Computed values

Within optB88-vdW, TaAg [P4/nmm] (shear strain of +3% between the [110] and [001] directions) is found to have a mean density of states in a window of roughly ±0.2 eV centred on EF of 0.793 states/eV per atom, an average electron speed at the Fermi level of 4.204 10⁵ m/s, a ΔE vs. the undeformed cell of 4.155 meV atom⁻¹ and a shearing stress of 2.399 GPa.
IrAu [Pm3̄m] was studied in rSCAN, where its mean density of states in a window of roughly ±0.2 eV centred on EF equals 0.921 states/eV per atom, its spin polarization ratio near the Fermi energy equals -8.50 % and its highest spin moment of any atom equals 0.836 Bohr magnetons.
LiLaAg₂ [P4/mmm] (under uniaxial strain of +1.6% in the [110] direction) was studied in rSCAN, where its mean density of states in a window of roughly ±0.2 eV centred on EF equals 0.640 states/eV per atom, its average electron speed at the Fermi level equals 5.302 10⁵ m/s, its ΔE vs. the undeformed cell equals 0.392 meV atom⁻¹ and its tension-positive uniaxial stress equals 0.365 GPa.
Within GGA-PBE, NiCu2Ag [P4/mmm] (on the lattice of NiCu2Zn) is found to have a mean density of states in a window of roughly ±0.2 eV centred on EF of 0.501 states/eV per atom, a highest spin moment of any atom of 0.000 Bohr magnetons, a Drude plasma energy ħω_p averaged over directions of 6.202 eV, an in-plane Drude plasma frequency of 6.159 eV, an intraband plasma energy for polarisation parallel to the c axis of 6.287 eV and a bulk resistivity × MFP, directional mean of 8.077 10⁻¹⁶ Ω m².
LuScTe₂ [R3̄m] was studied in SCAN, where its mean density of states in a window of roughly ±0.2 eV centred on EF equals 0.631 states/eV per atom and its average electron speed at the Fermi level equals 5.820 10⁵ m/s.
CdPb3Te4 [Pm-3m] (+2.4% biaxial strain in the (001) plane) was studied in r²SCAN (remark: doubtful: the k-mesh, or the interpolation on it, may be too coarse), where its mean density of states in a window of roughly ±0.2 eV centred on EF equals 0.071 states/eV per atom.
Within GGA-PBE, Ta₂VC₃ [Immm] ((001) in-plane biaxial strain of +2.4%, no out-of-plane cell relaxation) is found to have a mean density of states in a window of roughly ±0.2 eV centred on EF of 0.486 states/eV per atom, a ΔE vs. the undeformed cell of 25.98 meV atom⁻¹ and a direction-averaged in-plane stress σip (positive for tension) of 16.27 GPa.
TiPdGe [P-62m] (-3% uniaxial strain along [11-20]) was studied in GGA-PBEsol, where its mean density of states in a window of roughly ±0.2 eV centred on EF equals 0.518 states/eV per atom, its ΔE vs. the undeformed cell equals 7.886 meV atom⁻¹ and its tension-positive uniaxial stress equals -5.333 GPa.
Within GGA-PBE, TiAs [Fm-3m] is found to have a mean density of states in a window of roughly ±0.2 eV centred on EF of 0.800 states/eV per atom, an average electron speed at the Fermi level of 4.277 10⁵ m/s, a GH of 62.64 GPa, a Young's modulus (Voigt–Reuss–Hill average) of 159.4 GPa, a C11 of 274.4 GPa and a C12 of 37.68 GPa.
Within RPBE, nickel monoboride (NiB) [P6₃/mmc] (+3% equibiaxial strain in (0001)) is found to have a mean density of states in a window of roughly ±0.2 eV centred on EF of 0.583 states/eV per atom, an average electron speed at the Fermi level of 3.553 10⁵ m/s, a ΔE vs. the undeformed cell of 12.03 meV atom⁻¹ and a direction-averaged in-plane stress σip (positive for tension) of 7.734 GPa.
TiWO₅ [Amm2] (under uniaxial strain of +1.6% in the [010] direction) was studied in LDA, where its mean density of states in a window of roughly ±0.2 eV centred on EF equals 0.086 states/eV per atom, its ΔE vs. the undeformed cell equals 3.118 meV atom⁻¹ and its tension-positive uniaxial stress equals 5.275 GPa.
Within GGA-PBEsol, PbGe [I4̄m2] is found to have a mean density of states in a window of roughly ±0.2 eV centred on EF of 0.502 states/eV per atom and an average electron speed at the Fermi level of 11.80 10⁵ m/s.
TaW2CN2 [Amm2] was studied in GGA-PBE, where its mean density of states in a window of roughly ±0.2 eV centred on EF equals 0.333 states/eV per atom.
NbTiSiGe [Pmmm] (at p = 5 GPa) was studied in GGA-PBEsol, where its mean density of states in a window of roughly ±0.2 eV centred on EF equals 0.581 states/eV per atom and its average electron speed at the Fermi level equals 4.704 10⁵ m/s.
Within GGA-PBE, Al3In [Pm-3m] is found to have a mean density of states in a window of roughly ±0.2 eV centred on EF of 0.465 states/eV per atom and an average electron speed at the Fermi level of 12.16 10⁵ m/s.
Within r²SCAN, ZrOTe [P4̄m2] (remark: doubtful) is found to have a mean density of states in a window of roughly ±0.2 eV centred on EF of 0.178 states/eV per atom.
Within LDA, 2H-gold (remark: doubtful) is found to have a mean density of states in a window of roughly ±0.2 eV centred on EF of 0.319 states/eV per atom.
Within PW91, In₂O₂Te [I4/mmm] (with the lattice vectors of Bi₂O₂Te) is found to have a mean density of states in a window of roughly ±0.2 eV centred on EF of 0.411 states/eV per atom.
PbIrPAs [P3m1] (-2% biaxial strain in the (0001) plane) was studied in GGA-PBEsol, where its mean density of states in a window of roughly ±0.2 eV centred on EF equals 0.552 states/eV per atom, its average electron speed at the Fermi level equals 5.653 10⁵ m/s, its ΔE vs. the undeformed cell equals 7.817 meV atom⁻¹ and its direction-averaged in-plane stress σip (positive for tension) equals -2.408 GPa.
Within GGA-PBEsol, SnSi₄C₂Ge₃ [Cm] (-2% equibiaxial strain in (001)) is found to have a mean density of states in a window of roughly ±0.2 eV centred on EF of 0.089 states/eV per atom, a ΔE vs. the undeformed cell of 9.079 meV atom⁻¹ and a direction-averaged in-plane stress σip (positive for tension) of -4.163 GPa.
Pt₃IrGe₂Si₂ [Pm] (+3% equibiaxial strain in (010)) was studied in GGA-PBEsol, where its mean density of states in a window of roughly ±0.2 eV centred on EF equals 0.258 states/eV per atom, its ΔE vs. the undeformed cell equals 17.31 meV atom⁻¹ and its direction-averaged in-plane stress σip (positive for tension) equals 5.957 GPa.
Within LAK, ZrTiS₄ [R3̄m] is found to have a mean density of states in a window of roughly ±0.2 eV centred on EF of 0.311 states/eV per atom.
NaTlTe2 [I-4m2] was studied in r²SCAN (remark: doubtful), where its mean density of states in a window of roughly ±0.2 eV centred on EF equals 0.336 states/eV per atom and its average electron speed at the Fermi level equals 9.827 10⁵ m/s.
IrPtGeSi [Pm] (+3% equibiaxial strain in (001)) was studied in BLYP, where its mean density of states in a window of roughly ±0.2 eV centred on EF equals 0.198 states/eV per atom.